Calculated properties

When HgMg4S5 (R-3m) is calculated with r2SCAN+rVV10, the ρ is 4.19 g cm⁻³, the ΔE vs. competing phases is 63 meV atom⁻¹ and the cohesive energy of the solid is 3.68 eV per atom. When La2MgO4 (Cmce) is calculated with Meep, on r2SCAN with the gap of HSE06, the wire grid polarizer contrast ratio at 193 nm is 11.5 dB and the wire-grid transmission for the passed polarisation at 193 nm is 22 %. We ran r2SCAN on a (111) slab of AuCd3 (Pm-3m) and found that its workfunction is 4.27 eV. When SeSi2 (Cmcm) is calculated with Slack's formula on r2SCAN's elastic constants, the κ_lat at 300 K from Slack's equation is 4.1 W/(m·K).